Calculated properties

crystal & space group & functional & remark & result \\
\hline
GaTaO4 & C2/m & r2SCAN+rVV10 & - & hole mass (harmonic mean over directions) 2.586 m_e \\
lithium indium disulfide (LiInS2) & I4/mcm, no. 140 & TASK & - & hole mass (harmonic mean over directions) 0.765 m_e \\
Ca2Li2SeTeF2 & P4mm, no. 99 & DFT (PBEsol) & doubtful & hole mass (harmonic mean over directions) 0.602 m_e \\
Tl2HSI & P4mm & DFT-LDA & - & hole mass (harmonic mean over directions) 0.256 m_e \\
CsLi2Au3Br6 & C2/m & MS-B86bl & - & hole mass (harmonic mean over directions) 2.615 m_e \\
LuMgPO & R-3m, no. 166 & DFT (PBEsol) & - & hole mass (harmonic mean over directions) 0.590 m_e; shear modulus (Hill average) 53.36 GPa; Young's modulus (Hill average) 134.8 GPa; elastic constant C11 156.6 GPa; elastic constant C12 72.83 GPa \\
GaAl2As3 & P31m, no. 157 & DFT-LDA & - & hole mass (harmonic mean over directions) 0.206 m_e \\
LaSbO4 & C2/c & TASK & doubtful & hole mass (harmonic mean over directions) 3.220 m_e \\
BeAg2I2Br2 & Fmm2, no. 42 & rSCAN & doubtful & hole mass (harmonic mean over directions) 1.074 m_e \\
Al4SnAs2Se & I-42m, no. 121 & TM & - & hole mass (harmonic mean over directions) 0.374 m_e \\
CsAlSi & P-6m2, no. 187 & rSCAN & - & hole mass (harmonic mean over directions) 0.561 m_e \\
rock-salt sodium bromide & Fm-3m, no. 225 & LDA+SOC & - & hole mass (harmonic mean over directions) 0.854 m_e \\
Rb2BaThTe4 & P2/m, no. 10 & DFT (PBEsol) & - & hole mass (harmonic mean over directions) 0.536 m_e; shear modulus (Hill average) 13.17 GPa; Young's modulus (Hill average) 33.38 GPa; Poisson's ratio (Hill average) 0.267; longitudinal speed of sound in a polycrystal 2.804 km/s \\
PdSiS3 & C2/m & rVV10 & - & hole mass (harmonic mean over directions) 1.312 m_e; shear modulus (Hill average) 12.41 GPa; Young's modulus (Hill average) 32.73 GPa; Poisson's ratio (Hill average) 0.319 \\
CsRbKSb & F-43m, no. 216 & HSEsol & doubtful & hole mass (harmonic mean over directions) 0.749 m_e \\
TaBiO5 & C2/c & TM & doubtful & hole mass (harmonic mean over directions) 2.526 m_e \\
Be2Si2P3As & C2, no. 5 & DFT (PBEsol) & - & hole mass (harmonic mean over directions) 0.285 m_e; shear modulus (Hill average) 67.34 GPa; Young's modulus (Hill average) 163.1 GPa; Poisson's ratio (Hill average) 0.211; longitudinal speed of sound in a polycrystal 7.889 km/s \\
Ba3SrLi3AgAs4 & Cm, no. 8 & r2SCAN meta-GGA & - & hole mass (harmonic mean over directions) 0.278 m_e; shear modulus (Hill average) 30.69 GPa; Young's modulus (Hill average) 74.06 GPa; highest zone-centre vibration of the computed cell 367.2 cm⁻¹; energy of mixing from Ba4Li3AgAs4 and Sr4Li3AgAs4 in the Imm2 structure 5.994 meV/atom; Poisson's ratio (Hill average) 0.207 \\
Ca2ZnTe3 & P-3m1, no. 164 & r2SCAN meta-GGA & - & hole mass (harmonic mean over directions) 0.348 m_e \\
KBaSeBr & P4/mmm, no. 123 & DFT (PBEsol) & doubtful & hole mass (harmonic mean over directions) 0.492 m_e \\
Ag2NaInBr4 & P2/m, no. 10 & rev-vdW-DF2 & - & hole mass (harmonic mean over directions) 0.509 m_e \\
InGa5ScN7 & R3m, no. 160 & r2SCAN meta-GGA & - & hole mass (harmonic mean over directions) 0.690 m_e \\
HgPtCl6 & C2/m, no. 12 & r2SCAN meta-GGA & - & hole mass (harmonic mean over directions) 1.811 m_e \\
Pb2Cd3STe4 & R3m, no. 160 & AM05 & - & hole mass (harmonic mean over directions) 1.908 m_e \\
LiZnAsO4 & I-4, no. 82 & r2SCAN+rVV10 & - & hole mass (harmonic mean over directions) 2.979 m_e \\
Zn2HfO4 & Cmmm, no. 65 & DFT-LDA & doubtful & hole mass (harmonic mean over directions) 1.604 m_e \\
Mg2Zn2S2SeTe & Pm & DFT (PBEsol) & - & hole mass (harmonic mean over directions) 0.385 m_e; shear modulus (Hill average) 18.99 GPa; Young's modulus (Hill average) 51.16 GPa; highest zone-centre vibration of the computed cell 350.9 cm⁻¹; energy of mixing from Zn4S2SeTe and Mg4S2SeTe in the Pm structure -3.102 meV/atom; Poisson's ratio (Hill average) 0.347 \\
Cs5RbAu4I2 & C2/m, no. 12 & r2SCAN meta-GGA & doubtful & hole mass (harmonic mean over directions) 1.320 m_e \\
Pb7S5Se2 & R3m & DFT (PBEsol) & - & hole mass (harmonic mean over directions) 0.803 m_e; elastic constant C11 61.82 GPa; elastic constant C12 55.53 GPa; elastic constant C13 6.79 GPa; elastic constant C33 21.86 GPa \\
Rb3KH4 & Cmmm & DFT (PBEsol) & doubtful & hole mass (harmonic mean over directions) 0.868 m_e \\
CaBeSbH & P3m1, no. 156 & PBEsol+D3(BJ) & - & hole mass (harmonic mean over directions) 0.531 m_e \\
Rb2PdTeSe & Imm2 & r2SCAN+D3(BJ)-ATM & doubtful & hole mass (harmonic mean over directions) 1.132 m_e \\